{"formula": "Ag₂InGaO₄", "sg": "P-3m1, No. 164", "xc": "hybrid DFT (HSE06)", "calculated least direct gap [eV]": 2.78, "calculated band gap with spin-orbit coupling [eV]": 1.76}
{"formula": "Pd₅B", "sg": "P2₁/c, No. 14", "case": "(010) face", "xc": "RPA, on RPBE's structures", "adsorption energy of CO in the RPA [eV]": -1.17}